DFT results

compound  space group  case  functional  ionization energy (HSE06) [eV]  electron affinity χ calculated with HSE06 [eV]
rhombohedral F$_6$MgSn  R-3  (01-12)-oriented surface, atoms: as cut  HSE06, as a correction to r2SCAN+rVV10  12.51  4.68